Simulation summary

r²SCAN molecular dynamics run on reconstructed bare β-Si3N4(0001), one impact of a neutral 25 eV N atom, normal incidence, aimed 0.1 Å from the highest Si atom, along a line passing 0.10 Å from Si 0.6 Å below the top and 1.66 Å from N at the top, slab at 0 K (remark: not checked against measurements; one trajectory, not a mean) finished: outgoing kinetic energy of the scattered nitrogen projectile = 3.29 eV, percentage of initial kinetic energy retained by the reflected nitrogen = 13.2 %, polar exit angle θf of scattered N, measured from the normal = 32 degrees, change in flight direction of the N projectile on reflection = 148 degrees